DFT results

Compound	Space group	Theory	Result
Sr2MnRh4Sb3	P-4m2	r2SCAN	EFG tensor eigenvalue V_zz for Sr 1.27 ×10²¹ V/m²; asymmetry parameter of the electric field gradient at Sr 0.13; magnitude of C_Q(Sr) 9.39 MHz; max. NQR freq. (Sr) 1.56 MHz; EFG tensor eigenvalue V_zz for Mn 2.58 ×10²¹ V/m²; asymmetry parameter of the electric field gradient at Mn 0.00
Ni6SnSe2	I4mm	r2SCAN	EFG tensor eigenvalue V_zz for Sn -1.72 ×10²¹ V/m²; asymmetry parameter of the electric field gradient at Sn 0.02
Tl4IBr3	Cmmm	r²SCAN+rVV10	EFG tensor eigenvalue V_zz for I 1.19 ×10²¹ V/m²; asymmetry parameter of the electric field gradient at I 0.89; magnitude of C_Q(I) 19.9 MHz; max. NQR freq. (I) 5.35 MHz
Hf₄ScC₃N₂	R3̄m	r2SCAN	EFG tensor eigenvalue V_zz for Sc 0.55 ×10²¹ V/m²; asymmetry parameter of the electric field gradient at Sc 0.00; magnitude of C_Q(Sc) 2.92 MHz; max. NQR freq. (Sc) 0.625 MHz; EFG tensor eigenvalue V_zz for N -0.56 ×10²¹ V/m²; asymmetry parameter of the electric field gradient at N 0.00
Sr₃Au₄Sb₂ (strontium gold antimonide)	C2/m	r²SCAN+rVV10	EFG tensor eigenvalue V_zz for Sb -21.4 ×10²¹ V/m²; asymmetry parameter of the electric field gradient at Sb 0.35; magnitude of C_Q(Sb) 281 MHz; max. NQR freq. (Sb) 82.3 MHz
Sc-Cu-Bi compound Sc₅Cu₂Bi	I4/mcm	r2SCAN	EFG tensor eigenvalue V_zz for Cu 4.18 ×10²¹ V/m²; asymmetry parameter of the electric field gradient at Cu 0.28; magnitude of C_Q(Cu) 22.2 MHz; max. NQR freq. (Cu) 11.3 MHz; EFG tensor eigenvalue V_zz for Bi -13.2 ×10²¹ V/m²; asymmetry parameter of the electric field gradient at Bi 0.00
Ba2Sn3	Cmce	r2SCAN	EFG tensor eigenvalue V_zz for Ba -1.06 ×10²¹ V/m²; asymmetry parameter of the electric field gradient at Ba 1; magnitude of C_Q(Ba) 6.05 MHz; max. NQR freq. (Ba) 3.49 MHz
Hf3ZrO8	P1	r2SCAN	EFG tensor eigenvalue V_zz for Zr -4.38 ×10²¹ V/m²; asymmetry parameter of the electric field gradient at Zr 0.97; magnitude of C_Q(Zr) 18.7 MHz; max. NQR freq. (Zr) 4.96 MHz
K₂AmF₆ (potassium americium fluoride)	Immm	r2SCAN	EFG tensor eigenvalue V_zz for K -0.93 ×10²¹ V/m²; asymmetry parameter of the electric field gradient at K 0.03; magnitude of C_Q(K) 1.35 MHz; max. NQR freq. (K) 0.675 MHz
Au2S	P4/nmm	r²SCAN+rVV10	EFG tensor eigenvalue V_zz for S -1.53 ×10²¹ V/m²; asymmetry parameter of the electric field gradient at S 0.00; magnitude of C_Q(S) 2.57 MHz; max. NQR freq. (S) 1.29 MHz
SrBi₂Te₄ (strontium bismuth telluride)	Cmcm	r²SCAN+rVV10	EFG tensor eigenvalue V_zz for Sr 4.69 ×10²¹ V/m²; asymmetry parameter of the electric field gradient at Sr 0.36; magnitude of C_Q(Sr) 34.6 MHz; max. NQR freq. (Sr) 5.70 MHz; EFG tensor eigenvalue V_zz for Bi -11.7 ×10²¹ V/m²; asymmetry parameter of the electric field gradient at Bi 0.15
Cs₄RbCl₅ (cesium rubidium chloride)	Immm	r²SCAN+rVV10	EFG tensor eigenvalue V_zz for Rb -1.74 ×10²¹ V/m²; asymmetry parameter of the electric field gradient at Rb 0.73; magnitude of C_Q(Rb) 5.61 MHz; max. NQR freq. (Rb) 3.04 MHz
La₄As₃ (lanthanum arsenide)	I4̄3d	r²SCAN+rVV10	EFG tensor eigenvalue V_zz for La -6.56 ×10²¹ V/m²; asymmetry parameter of the electric field gradient at La 0.00; magnitude of C_Q(La) 32.7 MHz; max. NQR freq. (La) 7.00 MHz; EFG tensor eigenvalue V_zz for As 4.85 ×10²¹ V/m²; asymmetry parameter of the electric field gradient at As 0.00
VSBr	P2₁/m	r²SCAN+rVV10	EFG tensor eigenvalue V_zz for V 3.52 ×10²¹ V/m²; asymmetry parameter of the electric field gradient at V 0.41; magnitude of C_Q(V) 4.42 MHz; max. NQR freq. (V) 0.931 MHz; EFG tensor eigenvalue V_zz for S -3.32 ×10²¹ V/m²; asymmetry parameter of the electric field gradient at S 0.19
Fe4Rh5In	P4/mmm	r2SCAN	EFG tensor eigenvalue V_zz for In -5.40 ×10²¹ V/m²; asymmetry parameter of the electric field gradient at In 0.00; magnitude of C_Q(In) 101 MHz; max. NQR freq. (In) 16.8 MHz
TaCoAu	I4mm	r2SCAN	EFG tensor eigenvalue V_zz for Ta 7.36 ×10²¹ V/m²; asymmetry parameter of the electric field gradient at Ta 0.56; magnitude of C_Q(Ta) 564 MHz; max. NQR freq. (Ta) 117 MHz; EFG tensor eigenvalue V_zz for Co -6.80 ×10²¹ V/m²; asymmetry parameter of the electric field gradient at Co 0.23
MgZn2Ga	P4/mmm	r2SCAN	EFG tensor eigenvalue V_zz for Mg -0.05 ×10²¹ V/m²; asymmetry parameter of the electric field gradient at Mg 0.00; magnitude of C_Q(Mg) 0.263 MHz; max. NQR freq. (Mg) 0.079 MHz; EFG tensor eigenvalue V_zz for Ga 2.33 ×10²¹ V/m²; asymmetry parameter of the electric field gradient at Ga 0.00
Sr3Au8Bi	R3m	r2SCAN	EFG tensor eigenvalue V_zz for Bi 2.97 ×10²¹ V/m²; asymmetry parameter of the electric field gradient at Bi 0.00; magnitude of C_Q(Bi) 30.3 MHz; max. NQR freq. (Bi) 5.04 MHz
Y₃Pd₂₀P₆ (yttrium palladium phosphide)	Fm3̄m	r2SCAN	EFG tensor eigenvalue V_zz for P 0.54 ×10²¹ V/m²; asymmetry parameter of the electric field gradient at P 0.00
RbMnBr₃ (rubidium manganese bromide)	P6₃cm	r²SCAN+U+rVV10	EFG tensor eigenvalue V_zz for Rb 1.53 ×10²¹ V/m²; asymmetry parameter of the electric field gradient at Rb 0.29; magnitude of C_Q(Rb) 4.95 MHz; max. NQR freq. (Rb) 2.51 MHz
Mg-Pd-Zn compound MgPd₆Zn₅	Cmmm	r2SCAN	EFG tensor eigenvalue V_zz for Mg -0.55 ×10²¹ V/m²; asymmetry parameter of the electric field gradient at Mg 0.07; magnitude of C_Q(Mg) 2.64 MHz; max. NQR freq. (Mg) 0.792 MHz
ErPS	Pnma	r2SCAN	EFG tensor eigenvalue V_zz for P -11.3 ×10²¹ V/m²; asymmetry parameter of the electric field gradient at P 0.56
Sc₃Bi₂Te (scandium bismuth telluride)	C2/m	r²SCAN+rVV10	EFG tensor eigenvalue V_zz for Te -0.66 ×10²¹ V/m²; asymmetry parameter of the electric field gradient at Te 0.01
Mn-Rh-Cu-Al compound MnRh₄CuAl₂	P4/mmm	r2SCAN	EFG tensor eigenvalue V_zz for Cu 0.24 ×10²¹ V/m²; asymmetry parameter of the electric field gradient at Cu 0.55; magnitude of C_Q(Cu) 1.29 MHz; max. NQR freq. (Cu) 0.675 MHz